Task: estimate the HSE06 result for PbSSe₃Zn₃ in Pmm2, No. 25 (+1.5% [010] uniaxial strain) (remark: doubtful).
Answer: harmonic mean of the directional hole effective masses 0.686 m0

Q: What does SevenNet-0+D3(BJ) (machine-learned potential) give for Hg4Sn4PNAs6 in P1?
A: The lowest Γ-point phonon frequency excluding acoustic modes (imaginary reported as negative) is 17.12 cm-1.

Task: estimate the PBE+U result for Ba₃O₁₄Sr₂V₅ in P1, No. 1.
Answer: formation enthalpy -2.9 eV per atom

Task: estimate the r2SCAN result for Pd2AsTe3 in P-3m1.
Answer: ρ 7.907 g/cm3, average nearest-neighbor distance 2.642 Å, unit cell dimension a 8.035 Å, lattice parameter c 5.038 Å and average distance from the As site to its 3 nearest neighbors 2.596 Å

Q: What does HSE06 give for AsBTi₂ in Cmcm, No. 63 (remark: without LO-TO splitting)?
A: The highest phonon wavenumber at q = 0 (without LO–TO splitting) is 595 cm-1.

Q: What does r2SCAN+D3(BJ) give for lutetium sulfide in R-3m, No. 166 (+1% equibiaxial strain in (0001))?
A: The CBM effective mass is 0.60 m0.

Task: estimate the MACE-MPA-0 (machine-learned potential) result for HfNb2P in Cmcm.
Answer: lowest Γ-point phonon frequency excluding acoustic modes (imaginary reported as negative) 73.29 cm-1

Q: What does r2SCAN give for IrSn2 in Fm-3m (+1.5% biaxial strain in the (110) plane)?
A: The density of states within about 0.2 eV of the Fermi energy is 0.407 states/eV per atom, the average v_F is 7.743 10⁵ m/s, the strain energy per atom is 3.665 meV atom⁻¹ and the average of the two in-plane principal stresses (tension taken as positive) is 2.100 GPa.

Q: What does LDA give for Ge₂Nb₃SiV₃ in P-62m, No. 189 (remark: doubtful)?
A: The atomic volume is 15 A^3/atom.

Q: What does SevenNet-0 (machine-learned potential) give for Cd₂GeP₄Pb in I-4, No. 82?
A: The atomic volume is 26 A^3/atom.

Q: What does HSE06 give for CoGeMn in I4mm, No. 107 (remark: doubtful: it relaxed to a cell whose proportions differ from the given one's by over 8%)?
A: The atomic volume is 14 A^3/atom.

Q: What does HSE06 give for CdGa₂O₆Si in R3, No. 146?
A: The calculated E_gap is 4.0 eV.

Task: estimate the SOGGA result for Al₂LaLi₃ in P6/mmm, No. 191 (uniaxial ε_[11-20] = +1%, ε_⊥ = 0).
Answer: strain energy per atom 0.123 meV atom⁻¹ and axial stress under uniaxial loading (tensile positive) 0.285 GPa

Task: estimate the r2SCAN result for Cu₄Pt₃Sn in C2/m, No. 12 (in the unit cell of Pt₃Pd₄Sn).
Answer: calculated E_gap 0.0 eV

Q: What does MACE-MPA-0+D3(BJ) (machine-learned potential) give for Bi₂HfO₆Sr in R3, No. 146?
A: The Voigt–Reuss–Hill shear modulus is 22.74 GPa, the Young's modulus E in the Hill approximation is 63.53 GPa, the elastic stiffness constant C11 is 162.5 GPa, the elastic stiffness constant C12 is 133.8 GPa, the elastic stiffness constant C13 is 66.35 GPa and the elastic stiffness constant C33 is 115.7 GPa.

Task: estimate the WC result for Ag₂Mo in Immm, No. 71.
Answer: calculated E_gap 0.0 eV